Relaxed structures from a DFT study of interstitial Zr at the 90° Shockley partial in Si (Fd-3m)

They can include metastable forms and reference structures, such as a clean host or a free molecule. Learned potentials proposed many of the starting structures, and made any amorphous part.

The defect in the dipole's cell (Si576Zr), relaxed in r2SCAN:
577
Lattice="18.8433 -18.9121 -0.0004 21.0148 18.9121 -0.0003 0 0 15.3992" pbc="T T T"
Si 16.45 -13.007 0.03
Si 23.093 -12.987 0.044
Si 18.67 -12.215 0.032
Si 25.264 -12.148 0.045
Si 11.929 -9.865 0.017
Si 18.633 -9.854 -0.001
Si 25.233 -9.813 0.005
Si 20.849 -9.055 -0.001
Si 7.481 -6.663 0.04
Si 9.71 -5.795 0.038
Si 32.938 6.642 0.011
Si 26.255 9.053 0.005
Si 28.496 9.849 0.021
Si 15.159 12.213 0.012
Si 21.764 12.207 0.02
Si 17.357 12.985 0.002
Si 23.98 12.994 0.034
Si 17.276 15.328 0.022
Si 19.452 16.142 0.045
Si 21.023 -16.153 0.082
Si 16.573 -15.368 0.073
Si 9.703 -3.377 0.061
Si 5.083 -2.75 0.091
Si 38.067 -0.407 0.067
Si 35.836 0.366 0.113
Si 35.362 2.725 0.055
Si 8.654 2.903 0.129
Si 4.353 3.572 0.092
Si 23.889 15.353 0.066
Si 4.764 -0.393 0.242
Si 2.512 0.403 0.159
Zr 32.93 0.856 0.442
Si 9.104 0.624 0.524
Si 11.367 0.634 1.429
Si 15.737 -0.397 1.711
Si 13.149 -3.479 1.828
Si 15.446 -2.744 1.834
Si 22.343 -0.391 1.837
Si 17.994 0.396 1.79
Si 24.577 0.409 1.844
Si 18.276 2.746 1.837
Si 11.779 2.917 1.791
Si 13.992 3.604 1.816
Si 15.275 -12.275 1.947
Si 15.268 -9.885 1.92
Si 21.95 -9.842 1.927
Si 28.527 -9.781 1.884
Si 17.505 -9.086 1.918
Si 10.812 -9.041 1.944
Si 24.146 -9.03 1.926
Si 30.743 -6.767 1.89
Si 17.543 -6.715 1.885
Si 24.165 -6.685 1.9
Si 13.084 -5.862 1.877
Si 19.775 -5.916 1.888
Si 26.371 -5.904 1.888
Si 32.888 -5.865 1.914
Si 19.879 -3.554 1.86
Si 26.444 -3.562 1.881
Si 32.827 -3.488 1.941
Si 28.66 -2.835 1.898
Si 35.036 -2.794 1.944
Si 22.11 -2.746 1.87
Si 28.9 -0.481 1.853
Si 24.938 2.749 1.878
Si 20.512 3.549 1.861
Si 27.241 3.487 1.891
Si 34.041 5.803 1.94
Si 14.054 5.944 1.855
Si 20.627 5.908 1.883
Si 27.324 5.861 1.909
Si 29.593 6.598 1.932
Si 16.257 6.718 1.871
Si 22.86 6.699 1.898
Si 9.693 6.813 1.872
Si 29.611 9.011 1.941
Si 16.277 9.065 1.897
Si 22.9 9.061 1.919
Si 11.911 9.827 1.882
Si 25.133 9.843 1.932
Si 18.48 9.855 1.91
Si 18.448 12.207 1.934
Si 20.649 12.996 1.947
Si 17.709 -16.157 1.999
Si 19.904 -15.352 1.996
Si 19.792 -12.997 1.961
Si 21.99 -12.197 1.962
Si 10.829 -6.633 1.951
Si 6.327 -5.891 1.969
Si 6.259 -3.518 2.003
Si 8.478 -2.651 2.021
Si 34.686 -0.483 1.993
Si 39.038 0.397 2.042
Si 31.638 2.676 2.032
Si 5.452 2.771 2.027
Si 34.062 3.38 1.993
Si 7.577 3.669 2.041
Si 7.516 6.001 1.974
Si 25.115 12.213 1.956
Si 20.555 15.351 1.977
Si 22.751 16.146 1.994
Si 1.435 -0.406 2.068
Si 31.154 0.2 2.197
Si 5.832 0.424 2.188
Si 8.106 -0.311 2.381
Si 12.377 -0.304 3.426
Si 14.667 0.407 3.61
Si 12.029 -2.648 3.743
Si 19.056 -0.401 3.732
Si 14.994 2.753 3.734
Si 10.779 3.768 3.741
Si 18.631 -9.855 3.846
Si 14.161 -9.068 3.84
Si 20.846 -9.058 3.846
Si 27.425 -9.039 3.813
Si 14.194 -6.682 3.806
Si 20.872 -6.7 3.817
Si 27.423 -6.72 3.811
Si 29.642 -6.04 3.806
Si 16.446 -5.912 3.805
Si 23.084 -5.896 3.82
Si 29.648 -3.735 3.812
Si 16.544 -3.547 3.767
Si 23.176 -3.543 3.798
Si 18.802 -2.756 3.782
Si 25.391 -2.755 3.799
Si 25.593 -0.403 3.776
Si 27.82 0.328 3.754
Si 21.301 0.408 3.77
Si 21.591 2.759 3.789
Si 17.215 3.545 3.763
Si 23.851 3.55 3.808
Si 17.32 5.903 3.792
Si 23.963 5.911 3.824
Si 10.784 6.074 3.784
Si 19.537 6.699 3.809
Si 26.219 6.676 3.84
Si 13.002 6.753 3.784
Si 13.003 9.074 3.806
Si 19.574 9.056 3.832
Si 21.79 9.847 3.846
Si 15.19 9.877 3.812
Si 15.151 12.223 3.826
Si 21.023 -16.154 3.927
Si 16.536 -15.37 3.897
Si 16.446 -13.011 3.874
Si 23.091 -12.989 3.892
Si 18.664 -12.215 3.875
Si 25.262 -12.152 3.892
Si 11.925 -9.876 3.863
Si 25.229 -9.818 3.853
Si 7.482 -6.666 3.886
Si 9.711 -5.796 3.887
Si 9.704 -3.378 3.91
Si 5.084 -2.751 3.937
Si 31.755 -2.804 3.934
Si 35.661 0.359 3.948
Si 28.283 2.661 3.855
Si 35.337 2.708 3.903
Si 4.353 3.571 3.939
Si 30.682 5.797 3.9
Si 32.929 6.626 3.877
Si 26.255 9.054 3.856
Si 28.497 9.845 3.869
Si 21.764 12.206 3.868
Si 17.345 12.998 3.862
Si 23.98 12.993 3.883
Si 17.258 15.345 3.89
Si 23.89 15.352 3.913
Si 19.434 16.154 3.9
Si 37.94 -0.406 3.953
Si 2.516 0.403 3.992
Si 8.655 2.903 3.978
Si 30.604 3.389 3.997
Si 4.767 -0.394 4.081
Si 31.142 -0.567 4.42
Si 9.105 0.624 4.373
Si 11.366 0.634 5.279
Si 28.989 -0.631 5.513
Si 15.737 -0.396 5.565
Si 17.994 0.397 5.648
Si 11.778 2.917 5.641
Si 28.523 -9.785 5.735
Si 30.737 -6.77 5.737
Si 17.556 -6.697 5.735
Si 24.154 -6.7 5.748
Si 13.086 -5.862 5.726
Si 19.788 -5.904 5.739
Si 26.357 -5.933 5.735
Si 26.404 -3.602 5.725
Si 13.149 -3.479 5.677
Si 19.891 -3.544 5.713
Si 28.611 -2.922 5.718
Si 15.446 -2.744 5.685
Si 22.124 -2.739 5.725
Si 22.365 -0.387 5.704
Si 24.607 0.41 5.722
Si 18.276 2.747 5.689
Si 24.931 2.754 5.745
Si 20.512 3.55 5.715
Si 13.991 3.605 5.666
Si 14.053 5.944 5.704
Si 20.627 5.908 5.734
Si 16.255 6.721 5.714
Si 9.691 6.81 5.722
Si 16.276 9.069 5.733
Si 11.906 9.825 5.732
Si 17.701 -16.152 5.824
Si 19.898 -15.352 5.837
Si 13.096 -13.026 5.802
Si 19.79 -12.998 5.805
Si 15.321 -12.215 5.795
Si 21.986 -12.2 5.809
Si 15.295 -9.846 5.769
Si 21.945 -9.848 5.775
Si 17.526 -9.06 5.766
Si 10.815 -9.04 5.793
Si 24.14 -9.041 5.774
Si 10.831 -6.632 5.799
Si 32.916 -5.959 5.776
Si 6.327 -5.892 5.816
Si 32.863 -3.627 5.813
Si 35.003 -2.765 5.822
Si 39.062 0.406 5.849
Si 27.221 3.501 5.78
Si 34.184 3.518 5.822
Si 27.318 5.874 5.776
Si 7.514 6 5.824
Si 29.577 6.64 5.815
Si 22.86 6.699 5.752
Si 29.604 9.037 5.804
Si 22.9 9.061 5.77
Si 25.133 9.843 5.785
Si 18.48 9.852 5.757
Si 18.449 12.203 5.779
Si 25.116 12.214 5.805
Si 20.648 12.998 5.792
Si 20.556 15.352 5.818
Si 22.751 16.147 5.838
Si 6.26 -3.519 5.85
Si 8.478 -2.651 5.869
Si 1.448 -0.403 5.897
Si 34.639 -0.418 5.926
Si 31.959 2.666 5.866
Si 5.452 2.77 5.874
Si 7.577 3.668 5.889
Si 5.829 0.423 6.032
Si 32.366 0.341 6.133
Si 8.104 -0.311 6.229
Si 12.375 -0.304 7.276
Si 28.08 0.285 7.54
Si 14.663 0.408 7.46
Si 16.548 -3.541 7.618
Si 18.807 -2.751 7.633
Si 25.422 -2.735 7.648
Si 12.029 -2.648 7.593
Si 19.066 -0.398 7.588
Si 25.763 -0.393 7.591
Si 21.317 0.407 7.63
Si 14.992 2.754 7.584
Si 21.591 2.759 7.646
Si 17.212 3.548 7.611
Si 10.776 3.766 7.591
Si 17.318 5.907 7.638
Si 10.782 6.072 7.634
Si 12.999 6.752 7.635
Si 16.577 -15.346 7.747
Si 16.471 -12.988 7.722
Si 23.091 -12.988 7.74
Si 18.683 -12.199 7.725
Si 25.262 -12.151 7.742
Si 11.934 -9.854 7.717
Si 18.645 -9.84 7.696
Si 25.23 -9.817 7.703
Si 14.172 -9.052 7.69
Si 20.858 -9.046 7.696
Si 27.426 -9.037 7.665
Si 7.479 -6.655 7.741
Si 14.199 -6.671 7.657
Si 20.886 -6.688 7.668
Si 27.428 -6.716 7.662
Si 29.647 -6.033 7.659
Si 16.452 -5.904 7.655
Si 23.099 -5.883 7.671
Si 9.711 -5.794 7.736
Si 29.654 -3.727 7.653
Si 23.201 -3.527 7.651
Si 28.395 2.647 7.661
Si 35.386 2.758 7.745
Si 23.848 3.549 7.671
Si 30.719 5.801 7.731
Si 23.961 5.911 7.681
Si 19.535 6.7 7.659
Si 26.215 6.679 7.701
Si 32.955 6.66 7.725
Si 13.002 9.074 7.657
Si 19.573 9.056 7.68
Si 26.254 9.058 7.713
Si 15.201 9.843 7.669
Si 21.788 9.849 7.695
Si 28.492 9.862 7.727
Si 15.176 12.175 7.69
Si 21.764 12.207 7.715
Si 17.356 12.995 7.706
Si 23.979 12.995 7.731
Si 17.272 15.344 7.731
Si 19.448 16.155 7.745
Si 21.021 -16.152 7.77
Si 9.704 -3.377 7.759
Si 31.798 -2.871 7.753
Si 5.085 -2.75 7.784
Si 38.027 -0.394 7.775
Si 2.516 0.405 7.834
Si 35.798 0.412 7.778
Si 8.652 2.902 7.828
Si 30.73 3.391 7.754
Si 4.352 3.571 7.786
Si 23.891 15.355 7.759
Si 4.766 -0.392 7.927
Si 31.397 -0.584 8.092
Si 9.103 0.624 8.222
Si 11.364 0.634 9.129
Si 29.209 -0.578 9.419
Si 15.734 -0.395 9.413
Si 13.15 -3.475 9.528
Si 15.447 -2.742 9.535
Si 22.434 -0.387 9.539
Si 17.989 0.401 9.495
Si 24.711 0.394 9.544
Si 18.271 2.752 9.539
Si 11.777 2.917 9.491
Si 13.989 3.605 9.516
Si 13.117 -13.007 9.648
Si 15.339 -12.201 9.642
Si 15.305 -9.833 9.618
Si 21.957 -9.836 9.626
Si 28.523 -9.787 9.585
Si 17.535 -9.05 9.616
Si 10.818 -9.03 9.644
Si 24.152 -9.024 9.625
Si 30.739 -6.768 9.591
Si 17.564 -6.689 9.585
Si 24.176 -6.678 9.599
Si 32.931 -5.984 9.621
Si 13.087 -5.857 9.578
Si 19.795 -5.897 9.588
Si 26.381 -5.896 9.586
Si 32.885 -3.662 9.648
Si 26.457 -3.553 9.575
Si 19.9 -3.538 9.561
Si 28.683 -2.862 9.575
Si 22.136 -2.734 9.572
Si 24.975 2.743 9.58
Si 27.28 3.465 9.594
Si 20.506 3.552 9.565
Si 14.051 5.945 9.556
Si 20.623 5.91 9.584
Si 27.341 5.851 9.613
Si 29.595 6.634 9.643
Si 16.257 6.712 9.57
Si 22.855 6.702 9.601
Si 9.69 6.809 9.572
Si 29.611 9.036 9.648
Si 16.282 9.055 9.594
Si 22.897 9.064 9.62
Si 11.905 9.827 9.584
Si 25.129 9.85 9.635
Si 18.483 9.85 9.607
Si 18.456 12.202 9.627
Si 20.654 12.997 9.642
Si 17.726 -16.141 9.674
Si 19.916 -15.344 9.69
Si 19.802 -12.988 9.656
Si 21.997 -12.191 9.66
Si 10.832 -6.625 9.651
Si 6.324 -5.884 9.668
Si 6.258 -3.513 9.701
Si 35.022 -2.772 9.655
Si 8.478 -2.651 9.719
Si 34.808 -0.408 9.721
Si 39.089 0.415 9.7
Si 32.01 2.662 9.664
Si 5.446 2.77 9.725
Si 34.215 3.54 9.663
Si 7.572 3.667 9.74
Si 7.512 5.999 9.674
Si 25.114 12.219 9.655
Si 20.565 15.352 9.665
Si 22.759 16.149 9.688
Si 1.465 -0.4 9.751
Si 32.608 0.356 9.78
Si 5.829 0.424 9.881
Si 8.104 -0.311 10.078
Si 12.371 -0.303 11.126
Si 14.66 0.408 11.309
Si 12.027 -2.647 11.444
Si 19.076 -0.397 11.421
Si 28.165 0.287 11.417
Si 21.333 0.406 11.45
Si 14.991 2.754 11.434
Si 10.776 3.766 11.441
Si 18.649 -9.837 11.546
Si 14.176 -9.05 11.54
Si 20.862 -9.042 11.547
Si 27.427 -9.032 11.513
Si 14.201 -6.669 11.507
Si 20.89 -6.684 11.517
Si 27.43 -6.711 11.511
Si 29.647 -6.021 11.513
Si 16.454 -5.903 11.504
Si 23.104 -5.878 11.52
Si 29.674 -3.713 11.513
Si 16.55 -3.539 11.467
Si 23.211 -3.522 11.497
Si 18.81 -2.749 11.479
Si 25.432 -2.719 11.495
Si 31.349 -0.563 11.479
Si 25.801 -0.379 11.477
Si 28.409 2.65 11.523
Si 21.6 2.758 11.483
Si 30.735 3.389 11.549
Si 17.21 3.548 11.465
Si 23.862 3.545 11.498
Si 17.317 5.906 11.496
Si 23.965 5.908 11.52
Si 10.781 6.072 11.485
Si 19.535 6.699 11.51
Si 26.22 6.674 11.53
Si 12.998 6.755 11.486
Si 13.001 9.077 11.509
Si 19.573 9.055 11.531
Si 15.203 9.841 11.525
Si 21.788 9.849 11.546
Si 15.18 12.172 11.546
Si 21.02 -16.151 11.629
Si 16.595 -15.339 11.595
Si 16.478 -12.982 11.571
Si 23.092 -12.986 11.593
Si 18.69 -12.195 11.577
Si 25.263 -12.149 11.594
Si 11.938 -9.851 11.567
Si 25.232 -9.814 11.554
Si 7.479 -6.655 11.588
Si 9.71 -5.793 11.588
Si 9.702 -3.375 11.611
Si 31.819 -2.86 11.553
Si 5.086 -2.749 11.638
Si 38.064 -0.394 11.631
Si 35.852 0.425 11.634
Si 35.41 2.764 11.584
Si 4.351 3.573 11.642
Si 30.73 5.801 11.561
Si 32.962 6.663 11.567
Si 26.255 9.055 11.553
Si 28.493 9.861 11.569
Si 21.766 12.207 11.567
Si 17.361 12.99 11.555
Si 23.98 12.996 11.583
Si 17.282 15.34 11.569
Si 23.892 15.355 11.612
Si 19.457 16.152 11.592
Si 2.528 0.408 11.688
Si 8.651 2.902 11.678
Si 4.773 -0.391 11.781
Si 9.098 0.623 12.075
Si 11.361 0.634 12.98
Si 32.593 0.352 13.196
Si 15.738 -0.396 13.258
Si 17.995 0.397 13.333
Si 11.776 2.916 13.341
Si 28.525 -9.781 13.434
Si 30.739 -6.757 13.443
Si 17.561 -6.693 13.434
Si 13.086 -5.86 13.428
Si 19.792 -5.9 13.437
Si 26.365 -5.918 13.437
Si 26.416 -3.583 13.426
Si 13.149 -3.477 13.378
Si 19.898 -3.54 13.409
Si 28.633 -2.913 13.439
Si 15.446 -2.743 13.383
Si 22.134 -2.735 13.417
Si 22.396 -0.385 13.381
Si 24.653 0.404 13.376
Si 18.277 2.748 13.386
Si 24.954 2.748 13.424
Si 32.025 2.669 13.434
Si 27.252 3.485 13.425
Si 13.989 3.604 13.366
Si 20.513 3.55 13.407
Si 14.052 5.944 13.405
Si 20.627 5.909 13.432
Si 16.255 6.718 13.426
Si 22.86 6.699 13.446
Si 9.691 6.813 13.422
Si 11.906 9.835 13.436
Si 17.71 -16.149 13.535
Si 13.111 -13.007 13.497
Si 19.795 -12.993 13.511
Si 15.336 -12.209 13.492
Si 21.991 -12.196 13.513
Si 15.302 -9.839 13.469
Si 21.949 -9.843 13.478
Si 17.532 -9.055 13.467
Si 10.815 -9.035 13.493
Si 24.144 -9.034 13.476
Si 24.161 -6.692 13.45
Si 10.83 -6.629 13.501
Si 32.927 -5.966 13.468
Si 6.326 -5.889 13.52
Si 32.879 -3.636 13.469
Si 35.028 -2.789 13.496
Si 29.043 -0.615 13.454
Si 34.798 -0.429 13.532
Si 34.23 3.536 13.498
Si 27.329 5.862 13.452
Si 7.515 6.002 13.525
Si 29.586 6.633 13.471
Si 29.607 9.034 13.489
Si 16.278 9.065 13.455
Si 22.9 9.061 13.468
Si 18.483 9.848 13.458
Si 25.132 9.844 13.481
Si 18.456 12.197 13.477
Si 25.115 12.215 13.505
Si 20.654 12.994 13.494
Si 20.565 15.349 13.516
Si 22.759 16.147 13.541
Si 19.905 -15.348 13.551
Si 6.258 -3.516 13.554
Si 8.476 -2.65 13.571
Si 1.482 -0.4 13.607
Si 39.112 0.416 13.554
Si 5.449 2.771 13.577
Si 7.575 3.669 13.591
Si 5.824 0.424 13.739
Si 8.1 -0.311 13.933
Si 31.053 -0.574 14.775
Si 12.376 -0.304 14.975
Si 14.666 0.407 15.157
Si 16.546 -3.545 15.316
Si 18.804 -2.755 15.327
Si 31.774 -2.78 15.339
Si 12.029 -2.648 15.293
Si 19.06 -0.401 15.27
Si 25.644 -0.4 15.33
Si 27.898 0.313 15.295
Si 21.306 0.408 15.297
Si 14.994 2.753 15.282
Si 21.593 2.758 15.333
Si 17.215 3.545 15.312
Si 23.853 3.548 15.348
Si 10.778 3.768 15.291
Si 17.32 5.903 15.344
Si 10.784 6.074 15.334
Si 13.001 6.754 15.334
Si 14.166 -9.063 15.39
Si 27.429 -9.03 15.364
Si 14.196 -6.679 15.358
Si 20.876 -6.697 15.368
Si 27.429 -6.707 15.363
Si 29.649 -6.019 15.373
Si 16.448 -5.91 15.354
Si 23.089 -5.892 15.371
Si 29.65 -3.707 15.376
Si 23.186 -3.538 15.352
Si 25.404 -2.749 15.354
Si 28.338 2.65 15.352
Si 30.681 3.355 15.374
Si 30.71 5.785 15.38
Si 23.964 5.91 15.37
Si 19.537 6.699 15.359
Si 26.219 6.674 15.381
Si 13.004 9.075 15.356
Si 19.573 9.057 15.383
Si 21.79 9.847 15.396
Si 15.193 9.87 15.382
